Relaxed structures from a DFT study of BCl3 adsorbed on hydroxylated α-Al2O3(0001), with 5.1 terminal OH and 5.1 bridging OH per nm²

They can include metastable forms and reference structures, such as a clean host or a free molecule. Learned potentials proposed many of the starting structures, and made any amorphous part.

A slab (Al56BCl3H28O98), relaxed in r2SCAN+rVV10 with the first 56 atoms held:
186
Lattice="12.5758 0 0 -6.2879 10.891 0 0 0 33" pbc="T T F"
H 12.078 0.426 5.001
H 7.579 1.984 5.002
H 3.086 3.545 5.004
H -1.402 5.098 5.001
H 6.686 6.653 5.001
H 2.189 8.203 5
H -2.3 9.76 5
O 7.993 1.371 5.608
O 3.509 2.935 5.607
O -0.982 4.489 5.608
O 7.103 6.043 5.608
O 2.608 7.595 5.608
O -1.886 9.149 5.608
O 6.199 10.703 5.608
H 1.772 1.181 7.071
H 9.855 2.739 7.071
H 5.361 4.297 7.069
H 0.868 5.855 7.068
H -3.622 7.409 7.069
H 4.464 8.963 7.069
H -0.028 10.52 7.068
Al 7.934 1.521 7.303
Al 3.443 3.078 7.303
Al -1.048 4.633 7.303
Al 7.036 6.189 7.303
Al 2.545 7.744 7.303
Al -1.947 9.3 7.302
Al 6.138 10.855 7.303
O 1.209 1.086 7.858
O 9.293 2.642 7.858
O 4.803 4.198 7.859
O 0.311 5.755 7.858
O -4.18 7.31 7.858
O 3.904 8.866 7.857
O -0.588 10.422 7.856
O 10.981 0.625 8.012
O 3.784 1.529 8.037
O 6.489 2.181 8.012
O -0.707 3.085 8.038
O 1.997 3.737 8.011
O 7.378 4.64 8.038
O -2.493 5.293 8.012
O 2.887 6.196 8.038
O 5.591 6.848 8.012
O -1.605 7.752 8.038
O 1.1 8.405 8.012
O 6.479 9.307 8.038
O -3.392 9.96 8.012
O 1.988 10.864 8.038
Al 5.336 1.127 8.858
Al 0.845 2.683 8.858
Al 8.929 4.239 8.858
Al 4.438 5.795 8.858
Al -0.054 7.351 8.858
Al -4.545 8.906 8.858
Al 3.539 10.462 8.858
Al 2.731 0.52 9.201
Al 10.817 2.077 9.203
Al 6.324 3.633 9.202
Al 1.833 5.189 9.201
Al -2.656 6.744 9.205
Al 5.428 8.3 9.203
Al 0.936 9.855 9.202
O 4.303 0.079 10.094
O 6.745 0.549 10.125
O 9.606 0.967 10.14
O -0.189 1.636 10.098
O 2.252 2.103 10.123
O 5.115 2.52 10.139
O 7.898 3.194 10.099
O 10.34 3.664 10.135
O 0.623 4.075 10.14
O 3.407 4.747 10.093
O 5.852 5.215 10.132
O 8.711 5.63 10.148
O -1.087 6.301 10.101
O 1.355 6.772 10.128
O 4.221 7.188 10.139
O 7.001 7.856 10.101
O -3.137 8.326 10.129
O -0.274 8.743 10.139
O 2.509 9.414 10.097
O 4.949 9.883 10.126
O -4.766 10.298 10.139
Al 8.067 1.561 10.947
Al 3.573 3.116 10.948
Al 12.561 0.003 10.951
Al -0.909 4.673 10.963
Al 7.172 6.229 10.961
Al 2.68 7.781 10.956
Al -1.812 9.34 10.951
Al 5.401 1.031 11.458
Al 0.91 2.585 11.46
Al 9.001 4.146 11.463
Al 4.509 5.7 11.458
Al 0.016 7.257 11.465
Al -4.474 8.806 11.466
Al 3.608 10.362 11.46
O 8.356 0.067 12.271
O 11.219 0.485 12.282
O 1.083 0.954 12.313
O 3.862 1.624 12.273
O 6.73 2.047 12.282
O 9.172 2.521 12.329
O -0.627 3.185 12.283
O 2.236 3.595 12.276
O 4.677 4.067 12.31
O 7.466 4.737 12.295
O -2.257 5.157 12.318
O 0.188 5.62 12.316
O 2.974 6.297 12.264
O 5.835 6.709 12.292
O 8.275 7.172 12.334
O -1.528 7.848 12.27
O 1.344 8.272 12.287
O 3.783 8.736 12.321
O 6.56 9.4 12.273
O -3.153 9.824 12.286
O -0.716 10.295 12.309
Al 2.651 0.514 13.219
Al 10.75 2.061 13.219
Al 6.235 3.629 13.209
Al 1.769 5.177 13.212
Al -2.723 6.747 13.238
Al 5.353 8.294 13.223
Al 0.852 9.848 13.219
Al 8.13 1.454 13.537
Al 3.64 3.015 13.546
Al -1.752 9.249 13.545
Al 6.34 10.793 13.548
Al -0.83 4.592 13.57
Al 7.232 6.139 13.567
Al 2.758 7.691 13.556
O -0.205 8.842 14.343
O 6.979 0.411 14.392
O 9.674 1.064 14.365
O 2.49 1.967 14.406
O 5.194 2.611 14.366
O -1.982 3.523 14.427
O 0.712 4.16 14.379
O 6.079 5.08 14.416
O 8.786 5.723 14.421
O 1.602 6.622 14.374
O 4.31 7.274 14.377
O -2.901 8.193 14.401
O 5.18 9.747 14.4
O -4.688 10.392 14.366
O -0.323 1.49 14.549
O 3.269 4.609 14.52
O 7.755 3.048 14.577
O -1.175 6.188 14.606
O 6.885 7.73 14.579
O 2.394 9.261 14.621
O -2.111 10.835 14.577
Al 9.117 4.15 15.031
Al 5.539 1.067 15.115
Al 1.038 2.611 15.119
Al 4.617 5.722 15.119
Al 0.197 7.331 15.109
Al -4.333 8.862 15.133
Al 3.741 10.417 15.123
H 7.17 2.945 15.348
H 2.741 4.519 15.332
H 11.75 1.343 15.37
H -1.708 6.103 15.43
H 6.334 7.617 15.37
H 1.865 9.077 15.425
H -2.664 10.72 15.369
O 0.508 7.782 16.726
O 5.548 1.285 16.8
O 0.878 2.703 16.807
O 9.139 3.916 16.83
O 4.324 5.78 16.791
O -4.34 9.112 16.811
O 3.813 10.752 16.793
H 9.631 3.157 17.181
H 5.922 0.67 17.43
H 1.287 2.118 17.442
H 0.918 7.205 17.371
H -4.011 8.457 17.43
H 4.788 5.268 17.453
Cl -2.2 6.251 17.546
H 4.195 10.18 17.457
Cl 7.376 5.796 17.631
B 9.014 4.997 17.886
Cl 9.218 4.222 19.506

A slab (Al56BCl3H28O98), relaxed in r2SCAN+rVV10 with the first 56 atoms held:
186
Lattice="12.5758 0 0 -6.2879 10.891 0 0 0 33" pbc="T T F"
H 12.078 0.426 5.001
H 7.579 1.984 5.002
H 3.086 3.545 5.004
H -1.402 5.098 5.001
H 6.686 6.653 5.001
H 2.189 8.203 5
H -2.3 9.76 5
O 7.993 1.371 5.608
O 3.509 2.935 5.607
O -0.982 4.489 5.608
O 7.103 6.043 5.608
O 2.608 7.595 5.608
O -1.886 9.149 5.608
O 6.199 10.703 5.608
H 1.772 1.181 7.071
H 9.855 2.739 7.071
H 5.361 4.297 7.069
H 0.868 5.855 7.068
H -3.622 7.409 7.069
H 4.464 8.963 7.069
H -0.028 10.52 7.068
Al 7.934 1.521 7.303
Al 3.443 3.078 7.303
Al -1.048 4.633 7.303
Al 7.036 6.189 7.303
Al 2.545 7.744 7.303
Al -1.947 9.3 7.302
Al 6.138 10.855 7.303
O 1.209 1.086 7.858
O 9.293 2.642 7.858
O 4.803 4.198 7.859
O 0.311 5.755 7.858
O -4.18 7.31 7.858
O 3.904 8.866 7.857
O -0.588 10.422 7.856
O 10.981 0.625 8.012
O 3.784 1.529 8.037
O 6.489 2.181 8.012
O -0.707 3.085 8.038
O 1.997 3.737 8.011
O 7.378 4.64 8.038
O -2.493 5.293 8.012
O 2.887 6.196 8.038
O 5.591 6.848 8.012
O -1.605 7.752 8.038
O 1.1 8.405 8.012
O 6.479 9.307 8.038
O -3.392 9.96 8.012
O 1.988 10.864 8.038
Al 5.336 1.127 8.858
Al 0.845 2.683 8.858
Al 8.929 4.239 8.858
Al 4.438 5.795 8.858
Al -0.054 7.351 8.858
Al -4.545 8.906 8.858
Al 3.539 10.462 8.858
Al 2.731 0.522 9.203
Al 10.817 2.076 9.201
Al 6.324 3.633 9.205
Al 1.837 5.186 9.204
Al -2.658 6.743 9.2
Al 5.428 8.3 9.205
Al 0.935 9.856 9.2
O 4.304 0.081 10.092
O 6.746 0.551 10.126
O 9.607 0.964 10.141
O -0.188 1.636 10.096
O 2.256 2.106 10.131
O 5.118 2.522 10.143
O 7.895 3.192 10.099
O 10.336 3.658 10.124
O 0.627 4.075 10.141
O 3.41 4.745 10.103
O 5.849 5.218 10.139
O 8.708 5.632 10.142
O -1.084 6.3 10.092
O 1.359 6.769 10.125
O 4.22 7.187 10.144
O 6.997 7.859 10.103
O -3.139 8.324 10.122
O -0.273 8.742 10.131
O 2.508 9.415 10.095
O 4.949 9.886 10.13
O -4.769 10.299 10.14
Al -0.916 4.669 10.948
Al 2.68 7.783 10.949
Al -1.813 9.338 10.938
Al 12.56 0.009 10.955
Al 8.067 1.563 10.952
Al 3.582 3.114 10.966
Al 7.174 6.228 10.967
Al 5.406 1.03 11.463
Al 0.918 2.59 11.464
Al 8.992 4.144 11.46
Al 4.514 5.696 11.474
Al 0.018 7.249 11.453
Al -4.481 8.811 11.463
Al 3.605 10.369 11.457
O 8.353 0.07 12.275
O 11.218 0.489 12.292
O 1.084 0.959 12.317
O 3.87 1.632 12.274
O 6.725 2.041 12.299
O 9.166 2.51 12.31
O -0.627 3.18 12.269
O 2.244 3.603 12.298
O 4.686 4.066 12.344
O 7.461 4.742 12.287
O -2.254 5.152 12.28
O 0.19 5.622 12.313
O 2.97 6.289 12.278
O 5.837 6.723 12.309
O 8.269 7.181 12.325
O -1.521 7.843 12.255
O 1.341 8.26 12.278
O 3.777 8.742 12.314
O 6.554 9.405 12.288
O -3.152 9.821 12.268
O -0.702 10.28 12.295
Al 2.667 0.515 13.21
Al 10.734 2.073 13.206
Al 1.759 5.182 13.222
Al -2.726 6.733 13.203
Al 5.337 8.311 13.221
Al 0.859 9.84 13.209
Al 6.256 3.623 13.252
Al 8.122 1.46 13.547
Al -0.84 4.574 13.544
Al 2.745 7.684 13.545
Al -1.733 9.237 13.522
Al 3.657 3.019 13.577
Al 7.242 6.147 13.574
Al -6.239 10.811 13.559
O 6.97 0.391 14.412
O 9.681 1.065 14.369
O 2.494 1.962 14.406
O 5.191 2.586 14.419
O -1.999 3.524 14.396
O 0.707 4.169 14.366
O 6.09 5.083 14.414
O 8.801 5.721 14.376
O 1.598 6.634 14.409
O 4.3 7.293 14.359
O -2.887 8.179 14.371
O -0.193 8.826 14.364
O 5.182 9.762 14.429
O -4.69 10.397 14.357
O -1.209 6.163 14.543
O 2.374 9.277 14.538
O -2.1 10.826 14.492
O -0.306 1.516 14.582
O 7.77 3.056 14.557
O 3.307 4.614 14.624
O 6.932 7.728 14.692
Al 1.062 2.636 15.125
Al 9.124 4.168 15.083
Al 4.661 5.769 15.137
Al 0.143 7.284 15.112
Al -4.278 8.892 15.126
Al 3.714 10.408 15.11
Al 5.548 1.05 15.186
H -1.754 6.061 15.341
H 1.822 9.186 15.333
H -2.657 10.63 15.267
H 11.685 1.439 15.354
H 7.25 2.882 15.377
H 2.742 4.487 15.405
H 6.343 7.575 15.453
O 6.674 1.841 16.692
O -3.831 9.404 16.722
O 1.069 2.872 16.806
O 4.798 6.152 16.791
O 0.008 7.426 16.8
O 3.443 10.605 16.78
O 4.794 0.681 16.858
H 7.501 1.387 16.923
H 3.992 0.251 17.19
Cl 9.142 4.264 17.192
H -3.374 8.794 17.307
H 5.122 5.517 17.433
H 0.367 6.816 17.442
H 1.561 2.378 17.459
H 3.692 10.022 17.494
B 5.628 1.57 17.726
Cl 4.668 3.097 18.122
Cl 6.294 0.724 19.18

A slab (Al56BCl3H28O98), relaxed in r2SCAN+rVV10 with the first 56 atoms held:
186
Lattice="12.5758 0 0 -6.2879 10.891 0 0 0 33" pbc="T T F"
H 12.078 0.426 5.001
H 7.579 1.984 5.002
H 3.086 3.545 5.004
H -1.402 5.098 5.001
H 6.686 6.653 5.001
H 2.189 8.203 5
H -2.3 9.76 5
O 7.993 1.371 5.608
O 3.509 2.935 5.607
O -0.982 4.489 5.608
O 7.103 6.043 5.608
O 2.608 7.595 5.608
O -1.886 9.149 5.608
O 6.199 10.703 5.608
H 1.772 1.181 7.071
H 9.855 2.739 7.071
H 5.361 4.297 7.069
H 0.868 5.855 7.068
H -3.622 7.409 7.069
H 4.464 8.963 7.069
H -0.028 10.52 7.068
Al 7.934 1.521 7.303
Al 3.443 3.078 7.303
Al -1.048 4.633 7.303
Al 7.036 6.189 7.303
Al 2.545 7.744 7.303
Al -1.947 9.3 7.302
Al 6.138 10.855 7.303
O 1.209 1.086 7.858
O 9.293 2.642 7.858
O 4.803 4.198 7.859
O 0.311 5.755 7.858
O -4.18 7.31 7.858
O 3.904 8.866 7.857
O -0.588 10.422 7.856
O 10.981 0.625 8.012
O 3.784 1.529 8.037
O 6.489 2.181 8.012
O -0.707 3.085 8.038
O 1.997 3.737 8.011
O 7.378 4.64 8.038
O -2.493 5.293 8.012
O 2.887 6.196 8.038
O 5.591 6.848 8.012
O -1.605 7.752 8.038
O 1.1 8.405 8.012
O 6.479 9.307 8.038
O -3.392 9.96 8.012
O 1.988 10.864 8.038
Al 5.336 1.127 8.858
Al 0.845 2.683 8.858
Al 8.929 4.239 8.858
Al 4.438 5.795 8.858
Al -0.054 7.351 8.858
Al -4.545 8.906 8.858
Al 3.539 10.462 8.858
Al 2.733 0.519 9.2
Al 10.816 2.076 9.204
Al 6.325 3.633 9.2
Al 1.834 5.189 9.203
Al -2.656 6.743 9.203
Al 5.426 8.3 9.204
Al 0.936 9.855 9.204
O 4.307 0.077 10.091
O 6.749 0.549 10.129
O 9.606 0.963 10.146
O -0.189 1.635 10.099
O 2.253 2.104 10.125
O 5.118 2.522 10.132
O 7.898 3.193 10.096
O 10.34 3.659 10.13
O 0.623 4.075 10.143
O 3.406 4.748 10.096
O 5.847 5.218 10.127
O 8.71 5.631 10.141
O -1.083 6.301 10.1
O 1.358 6.771 10.133
O 4.217 7.189 10.142
O 6.999 7.858 10.097
O -3.135 8.325 10.125
O -0.271 8.74 10.139
O 2.507 9.416 10.102
O 4.947 9.886 10.132
O -4.766 10.299 10.139
Al 3.581 3.115 10.941
Al -1.809 9.336 10.949
Al 12.559 0.004 10.957
Al 8.068 1.567 10.958
Al -0.914 4.672 10.957
Al 7.17 6.227 10.955
Al 2.68 7.786 10.961
Al 5.413 1.026 11.458
Al 0.913 2.588 11.46
Al 8.997 4.145 11.461
Al 4.508 5.701 11.462
Al 0.021 7.251 11.468
Al -4.477 8.807 11.458
Al 3.603 10.371 11.469
O 8.347 0.071 12.29
O 11.22 0.495 12.302
O 1.083 0.955 12.314
O 3.878 1.625 12.254
O 6.725 2.049 12.285
O 9.162 2.513 12.315
O -0.622 3.175 12.288
O 2.238 3.602 12.283
O 4.687 4.068 12.312
O 7.46 4.743 12.276
O -2.25 5.151 12.29
O 0.193 5.617 12.332
O 2.971 6.296 12.282
O 5.831 6.715 12.287
O 8.274 7.18 12.318
O -1.521 7.842 12.275
O 1.341 8.269 12.298
O 3.778 8.741 12.325
O 6.561 9.408 12.273
O -3.149 9.816 12.275
O -0.712 10.28 12.305
Al 2.668 0.503 13.182
Al 10.719 2.074 13.217
Al 6.259 3.634 13.226
Al 1.769 5.179 13.233
Al -2.73 6.736 13.218
Al 5.353 8.296 13.22
Al 0.844 9.859 13.228
Al 3.661 3.022 13.523
Al 8.106 1.462 13.563
Al -0.842 4.57 13.56
Al 7.241 6.138 13.556
Al 2.746 7.697 13.562
Al -1.735 9.236 13.55
Al -6.224 10.8 13.559
O 2.516 1.945 14.342
O 6.908 0.432 14.406
O 9.669 1.063 14.375
O 5.197 2.633 14.387
O -1.997 3.518 14.409
O 0.702 4.154 14.405
O 6.083 5.091 14.406
O 8.793 5.727 14.376
O 1.602 6.632 14.414
O 4.298 7.288 14.381
O -2.891 8.187 14.403
O -0.187 8.825 14.376
O 5.191 9.751 14.4
O -4.665 10.387 14.362
O 7.773 3.069 14.548
O 3.279 4.601 14.548
O -0.279 1.488 14.643
O -1.205 6.163 14.573
O 6.877 7.731 14.561
O 2.383 9.298 14.6
O -2.081 10.81 14.557
Al 1.104 2.604 15.092
Al 9.13 4.181 15.115
Al 4.63 5.738 15.117
Al 0.155 7.286 15.125
Al -4.334 8.845 15.119
Al 3.755 10.419 15.122
Al 5.472 1.118 15.203
H -2.688 10.704 15.308
H 11.728 1.331 15.416
H 7.253 2.933 15.362
H 2.774 4.458 15.368
H -1.764 6.066 15.362
H 6.332 7.623 15.359
H 1.804 9.198 15.373
H 3.296 1.8 16.638
O 4.201 1.387 16.67
O 1.687 2.616 16.716
O 9.09 4.349 16.805
O 4.502 5.864 16.804
O 0.085 7.427 16.815
O -4.427 9.005 16.805
O 3.843 10.691 16.8
Cl 6.75 1.458 17.172
H 9.304 3.673 17.445
H 4.796 5.19 17.419
H 0.609 6.942 17.449
H 4.251 10.089 17.422
H 1.322 2.943 17.536
H -3.949 8.492 17.453
B 4.867 1.513 17.95
Cl 4.602 3.113 18.765
Cl 4.694 0.091 19.034

A slab (Al56H28O98), relaxed in r2SCAN+rVV10 with the first 56 atoms held:
182
Lattice="12.5758 0 0 -6.2879 10.891 0 0 0 29" pbc="T T F"
H 12.078 0.426 5.001
H 7.579 1.984 5.002
H 3.086 3.545 5.004
H -1.402 5.098 5.001
H 6.686 6.653 5.001
H 2.189 8.203 5
H -2.3 9.76 5
O 7.993 1.371 5.608
O 3.509 2.935 5.607
O -0.982 4.489 5.608
O 7.103 6.043 5.608
O 2.608 7.595 5.608
O -1.886 9.149 5.608
O 6.199 10.703 5.608
H 1.772 1.181 7.071
H 9.855 2.739 7.071
H 5.361 4.297 7.069
H 0.868 5.855 7.068
H -3.622 7.409 7.069
H 4.464 8.963 7.069
H -0.028 10.52 7.068
Al 7.934 1.521 7.303
Al 3.443 3.078 7.303
Al -1.048 4.633 7.303
Al 7.036 6.189 7.303
Al 2.545 7.744 7.303
Al -1.947 9.3 7.302
Al 6.138 10.855 7.303
O 1.209 1.086 7.858
O 9.293 2.642 7.858
O 4.803 4.198 7.859
O 0.311 5.755 7.858
O -4.18 7.31 7.858
O 3.904 8.866 7.857
O -0.588 10.422 7.856
O 10.981 0.625 8.012
O 3.784 1.529 8.037
O 6.489 2.181 8.012
O -0.707 3.085 8.038
O 1.997 3.737 8.011
O 7.378 4.64 8.038
O -2.493 5.293 8.012
O 2.887 6.196 8.038
O 5.591 6.848 8.012
O -1.605 7.752 8.038
O 1.1 8.405 8.012
O 6.479 9.307 8.038
O -3.392 9.96 8.012
O 1.988 10.864 8.038
Al 5.336 1.127 8.858
Al 0.845 2.683 8.858
Al 8.929 4.239 8.858
Al 4.438 5.795 8.858
Al -0.054 7.351 8.858
Al -4.545 8.906 8.858
Al 3.539 10.462 8.858
Al 2.734 0.522 9.207
Al 10.82 2.071 9.201
Al 6.317 3.632 9.204
Al 1.842 5.185 9.208
Al -2.654 6.75 9.201
Al 5.422 8.304 9.203
Al 0.932 9.854 9.203
O 4.303 0.079 10.094
O 6.741 0.543 10.117
O -0.188 1.638 10.098
O 2.257 2.105 10.129
O 5.119 2.523 10.134
O 7.901 3.189 10.101
O 10.346 3.674 10.121
O 0.633 4.076 10.136
O 3.422 4.743 10.104
O 8.7 5.629 10.146
O -1.101 6.288 10.118
O 1.352 6.766 10.13
O 4.222 7.186 10.14
O 6.994 7.868 10.096
O -3.139 8.323 10.123
O -0.28 8.732 10.136
O 2.506 9.418 10.099
O 4.944 9.891 10.127
O -4.771 10.3 10.138
O 9.599 0.981 10.152
O 5.873 5.213 10.155
Al 12.561 0.009 10.961
Al 8.039 1.541 10.971
Al 3.591 3.108 10.975
Al -0.886 4.654 10.965
Al 7.17 6.267 10.968
Al 2.682 7.78 10.955
Al -1.816 9.341 10.959
Al 8.984 4.149 11.346
Al 5.398 1.027 11.476
Al 0.937 2.576 11.47
Al 4.518 5.675 11.484
Al 0.008 7.26 11.469
Al -4.479 8.834 11.464
Al 3.603 10.37 11.466
O 8.359 0.097 12.281
O 11.221 0.492 12.283
O 1.092 0.95 12.327
O 3.864 1.641 12.267
O 6.722 2.027 12.279
O -0.608 3.191 12.271
O 2.242 3.609 12.286
O 0.167 5.615 12.323
O 2.97 6.294 12.275
O 5.837 6.709 12.297
O 8.262 7.199 12.316
O -1.534 7.847 12.282
O 1.337 8.27 12.282
O 3.778 8.741 12.32
O 6.55 9.41 12.282
O -3.158 9.823 12.273
O -0.7 10.272 12.287
O 9.209 2.605 12.36
O 4.707 4.058 12.358
O 7.548 4.712 12.378
O -2.341 5.116 12.371
Al 10.78 2.045 13.229
Al 1.775 5.178 13.226
Al 5.338 8.311 13.24
Al 0.844 9.858 13.233
Al 2.691 0.509 13.265
Al -2.746 6.805 13.25
Al 6.263 3.578 13.374
Al 8.088 1.47 13.6
Al 3.658 3.009 13.576
Al -0.803 4.573 13.583
Al 7.2 6.189 13.585
Al 2.729 7.693 13.55
Al -1.739 9.289 13.565
Al -6.225 10.8 13.563
Al 9.029 4.125 13.975
O 6.953 0.387 14.435
O 9.68 1.061 14.364
O 2.472 1.981 14.4
O 7.745 3.057 14.435
O -1.979 3.523 14.408
O 0.721 4.171 14.404
O 6.065 5.125 14.436
O 8.77 5.788 14.408
O 1.574 6.636 14.395
O 4.278 7.298 14.384
O -2.895 8.233 14.427
O -0.2 8.82 14.375
O 5.17 9.772 14.421
O -4.697 10.403 14.401
O -2.108 10.88 14.431
O 5.151 2.604 14.466
O 2.364 9.282 14.548
O -0.323 1.513 14.559
O 3.265 4.629 14.555
O -1.231 6.16 14.557
O 6.853 7.774 14.558
Al 1.048 2.616 15.136
Al 4.61 5.754 15.134
Al 0.126 7.282 15.126
Al 3.708 10.412 15.111
Al -4.339 8.875 15.154
Al 5.611 1.132 15.339
H 11.686 1.425 15.345
H 2.713 4.526 15.347
H -1.818 5.977 15.31
H 1.798 9.191 15.334
H -2.48 10.801 15.337
H 6.347 7.654 15.38
H 7.336 2.648 15.891
O 6.859 2.071 16.566
O 4.715 0.488 16.704
O 0.968 2.725 16.833
O 4.462 5.868 16.828
O 0.091 7.378 16.826
O -4.599 8.773 16.832
O 3.506 10.579 16.799
H 7.535 1.485 16.935
H 1.397 2.091 17.407
H 4.916 5.29 17.438
H 0.565 6.769 17.391
H -3.915 8.669 17.49
H 3.859 9.974 17.451
H 4.889 0.762 17.602
